Ni$_5$O$_8$ (C2/m, #12); r²SCAN+U; average electron effective mass 1.80 m_0